LaTiTaO6 (P312, No. 149) by r2SCAN => V/N 13.5 Å^3/atom
CsLi4AlAs2S (Ibam, No. 72) by r2SCAN+rVV10 => bulk elastic modulus 31 GPa
K2Pt8P (Amm2), (151) surface by PBEsol => E_surf 1.22 J/m2
Co4Ge5 (P-4c2), dilute As solute by r2SCAN => dilute heat of solution of As -0.17 eV, ΔH_sol(As) at saturation 0.14 eV, ΔV per As atom -0.8 Å3, solution enthalpy difference (at saturation minus from the element) 0.31 eV
Ca5Au2Tl4 (Pbam, No. 55), (111) facet by r2SCAN => WF 3.03 eV
MgPdHg2 (I4/mmm, No. 139) by r2SCAN => total magnetic moment per atom 0.00 μB/atom
ThPt3 (P63/mmc, No. 194), (0001) facet by RPBE (remark: on (0001), nearest to Pt) => dissociation barrier of adsorbed O2 (RPBE) 0.22 eV, RPBE energy of O2 fragments coadsorbed on neighboring sites -3.05 eV
beta-NaAlO2 by DD-RSH-CAM => calculated electronic band gap 8.46 eV
Zn6Ga5SbSe16 (P-4, No. 81) by r2SCAN+rVV10 => formation energy per atom -0.66 eV per atom
Cu4Si5O12 (I-4, No. 82) by r2SCAN => modulus of rigidity 10 GPa, E-modulus 27 GPa
LiSc4Fe3Ir8 (Pm-3m, No. 221) by r2SCAN => modulus of rigidity 83 GPa, E-modulus 218 GPa
SrHf2N3 (P-3m1, No. 164) by r2SCAN => density 10.15 g/cc, cohesive energy E_c 6.54 eV per atom, DOS at the Fermi level 0.202 per eV per atom
Al2HfO5 (Cmcm) by r2SCAN0 => formation energy per atom -3.47 eV per atom
TlAlAs2 (I-42d, No. 122) by r2SCAN => V/N 26.3 Å^3/atom
BaUP2 (R-3m) by r2SCAN => V/N 28.4 Å^3/atom
Cs4Na3CaSbTe3 (C2/m, No. 12) by HSE06+D3 => total magnetic moment per atom 0.00 μB/atom
Zr28WAl13C14 (P-6) by r2SCAN => formation energy per atom -0.69 eV per atom
CaInN (P63mc, No. 186), neutral Vac_N by r2SCAN+rVV10 => ΔM_tot per vacancy 0.74 Bohr magnetons
Bi16MoSb15Te47I (Cm, No. 8) by HSE06 => calculated electronic band gap 0.00 eV
Li3Cu2Al5S10 (Pna21) by r2SCAN => V/N 19.2 Å^3/atom
MnAlSi62 (R3m) by r2SCAN => formation energy per atom 0.04 eV per atom
KVN2 (I-42d) by r2SCAN+rVV10 => density 3.13 g/cc, cohesive energy E_c 4.84 eV per atom
Pt5Cd3 (Pmmm) by r2SCAN => formation energy per atom -0.31 eV per atom
Zr7Ge2C6 (P63/mmc, No. 194), (0001) facet by r2SCAN => WF 5.08 eV